Simulation summary

intermetallic Nb3Fe7CoAl (space group P3m1); r2SCAN (remark: metallic, and in good metals electrons carry most of the heat); Pugh's ratio B/G 2.04; longitudinal sound velocity 6.06 km/s; vt 3.30 km/s; vm 3.68 km/s; ΘD 462 K; κ_min 1.3 W/(m K)
Zn2SeS (space group R3m); r2SCAN; Pugh's ratio B/G 2.18; longitudinal sound velocity 4.91 km/s; vt 2.62 km/s; vm 2.93 km/s; ΘD 315 K; κ_min 0.74 W/(m K)
intermetallic Sc4IrPd2Sn (space group R-3m); r2SCAN (remark: metallic, and in good metals electrons carry most of the heat); Pugh's ratio B/G 3.22; longitudinal sound velocity 4.61 km/s; vt 2.16 km/s; vm 2.43 km/s; ΘD 273 K; κ_min 0.71 W/(m K)
SrAu2F8 (space group I-4); r2SCAN; Pugh's ratio B/G 3.12; longitudinal sound velocity 2.50 km/s; vt 1.19 km/s; vm 1.33 km/s; ΘD 160 K; κ_min 0.44 W/(m K)
Th2O(PO4)2 (space group Cmce); r2SCAN; Pugh's ratio B/G 3.65; longitudinal sound velocity 5.92 km/s; vt 2.66 km/s; vm 3.00 km/s; ΘD 349 K; κ_min 0.96 W/(m K)
rubidium arsenide (RbAs) (space group P212121); r²SCAN+rVV10; Pugh's ratio B/G 2.16; longitudinal sound velocity 2.74 km/s; vt 1.47 km/s; vm 1.64 km/s; ΘD 151 K; κ_min 0.30 W/(m K)
strontium titanium iridium oxide (Sr2TiIrO6) (space group Fm-3m); r2SCAN (remark: metallic, and in good metals electrons carry most of the heat); Pugh's ratio B/G 2.05; longitudinal sound velocity 6.79 km/s; vt 3.69 km/s; vm 4.11 km/s; ΘD 534 K; κ_min 1.5 W/(m K)
PdAs2O6 (space group Pmna); r2SCAN; Pugh's ratio B/G 1.80; longitudinal sound velocity 3.33 km/s; vt 1.88 km/s; vm 2.10 km/s; ΘD 253 K; κ_min 0.65 W/(m K)
Sc5SiTe4 (space group I4/m); r2SCAN (remark: metallic, and in good metals electrons carry most of the heat); Pugh's ratio B/G 1.68; longitudinal sound velocity 4.73 km/s; vt 2.73 km/s; vm 3.03 km/s; ΘD 310 K; κ_min 0.67 W/(m K)
intermetallic MoIr2Zn (space group P4/mmm); r2SCAN (remark: metallic, and in good metals electrons carry most of the heat); Pugh's ratio B/G 1.94; longitudinal sound velocity 5.30 km/s; vt 2.93 km/s; vm 3.26 km/s; ΘD 401 K; κ_min 1.1 W/(m K)
TiFe2Co (space group F-43m); r2SCAN (remark: metallic, and in good metals electrons carry most of the heat); Pugh's ratio B/G 1.84; longitudinal sound velocity 6.15 km/s; vt 3.45 km/s; vm 3.84 km/s; ΘD 496 K; κ_min 1.4 W/(m K)
strontium yttrium silver telluride (SrYAgTe3) (space group Cmcm); r²SCAN+rVV10; Pugh's ratio B/G 3.06; longitudinal sound velocity 3.15 km/s; vt 1.50 km/s; vm 1.69 km/s; ΘD 161 K; κ_min 0.35 W/(m K)